First-principles data

r2SCAN+rVV10 run on fluorinated α-Al2O3(0001) with 15.3×10¹⁴ F/cm², reaction Al* + 3 F* + 3 HCl(g) → Al vacancy + AlCl3(g) + 3 HF(g) at a top Al atom (originally bonded to 3 O and 3 F), simulation cell with a 1.37 nm² cross-section parallel to the surface (remark: this method missed its lab check on which materials etch) finished: overall reaction energy per atom removed = 5.53 eV
r2SCAN with half a core hole run on non-crystalline InGaZnO4, O atom (neighbours Zn at 1.89 Å (which has 4 O), Zn at 1.94 Å (4 O), Ga at 2.01 Å (5 O), In at 2.34 Å (6 O)), non-defective cell, melt-quench realization 2, spectrum broadened by 1 eV, photon energies calibrated using the experimental ZnO peak (remark: such values missed their lab check; a learned potential made the glass) finished: onset of the O K-edge absorption (where the cross-section reaches 0.25 Mb) = 532.42 eV, centroid of the O K-edge absorption (over 528 to 548 eV) = 539.10 eV, peak energy of the O K-edge absorption (1st of 3 peaks) = 534.9 eV, peak energy of the O K-edge absorption (2nd of 3 peaks) = 538.7 eV, peak energy of the O K-edge absorption (3rd of 3 peaks) = 543.9 eV
PBEsol on r2SCAN+rVV10 geometries run on free-standing (010) slab of monoclinic (P21/c) Hf0.5Zr0.5O2 with 6 cation layers, Hf and Zr on alternating planes, each surface covered with 2 NH3 per 27 Å² cell (remark: not checked against measurements) finished: surface energy (mean of both faces, relative to the crystal and free NH3 at 0 K) = 0.59 J/m², energy relative to the bulk monoclinic (P21/c) phase and free NH3 at 0 K = 162.9 meV per cation, energy change from the bare film (per NH3 taken up, negative if favorable) = -0.668 eV
r2SCAN+rVV10 run on substrate-free ultrathin HfO2 film (polar orthorhombic Pmn21 parent phase, (010) orientation, 6 cation layers), 3.4 x 5.1 x 3.8 Å reference cell for hkl, uncovered surfaces (remark: not checked against measurements) finished: mean bond length in cation layer 1 (counted from the surface, mean of both faces) = 2.064 Å, mean bond length in cation layer 2 (counted from the surface, mean of both faces) = 2.112 Å, mean bond length in cation layer 3 (counted from the surface, mean of both faces) = 2.127 Å